DFT results

Q: What does one-shot HSE06 on r²SCAN+rVV10 orbitals and geometries give for a substrate-free ZrO$_2$ film 8 cation layers thick, cut parallel to the (100) plane of the tetragonal P42/nmc crystal (indexed on a 3.6 × 3.6 × 5.2 Å cell, with 1 × (O replaced by 2 Cl) on each face per 37 Å² cell) (remark: not checked against measurements)?
A: The γ$_{surf}$ (mean of both faces, relative to the crystal and free HCl and H2O at 0 K) is 0.43 J m⁻², the energy above the monoclinic bulk (space group P21/c), with HCl and H$_2$O referenced to the free molecules at 0 K is 223.1 meV per cation and the polymorph energy of the bulk from which the slab was cut, measured from the monoclinic (P21/c) bulk is 96.6 meV per cation.

Task: estimate the r²SCAN+rVV10 result for an isolated HfO$_2$(100) slab of 7 cation layers cleaved from the bulk polar orthorhombic Pmn21 phase (indexed on a 3.4 × 5.1 × 3.8 Å cell, bare) (remark: not checked against measurements; it may have no barrier to the lower form; only metastable).
Answer: γ$_{surf}$ (mean of both faces) 2.23 J m⁻², E$_{rel}$ (reference: bulk monoclinic P21/c) 881.5 meV per cation, excess energy over the most stable geometry identified for the same slab 76 meV per cation and absolute electrostatic potential energy difference between the vacuum regions on either side of the slab 0.00 eV

Q: What does LDA on r²SCAN+rVV10 geometries give for a free-standing (011) film of 8 cation layers cut from monoclinic (P21/c) Hf0.5Zr0.5O2 (Hf and Zr in alternate planes, with 3 H2O taken up on each face per 38 Å² cell) (remark: the same calculation in r2SCAN+rVV10 missed its lab check)?
A: The γ$_{surf}$ (mean of both faces, relative to the crystal and free H2O at 0 K) is -0.54 J m⁻² and the binding energy per adsorbed H$_2$O relative to the pristine film (negative for favorable binding) is -1.795 eV.